## tungsten molybdenum oxide (WMoO$_6$) (P4cc), -2.4% biaxial strain in (001), no Poisson relaxation
LDA results
strain-induced change in total energy: 13.91 meV per atom
mean in-plane normal stress in the tension-positive convention: -8.093 GPa